DFT results

[SevenNet-0 (machine-learned potential)] D022 ZrAl3: elastic constant C44 = 38.96 GPa, Poisson's ratio (Hill average) = 0.348, longitudinal speed of sound in a polycrystal = 6.308 km/s, transverse speed of sound in a polycrystal = 3.042 km/s, elastic Debye temperature = 390.8 K
[r²SCAN] La-Cu-Al-Sn compound La2Cu3AlSn4 [P-4m2, tetragonal]: formation energy = -0.49 eV per atom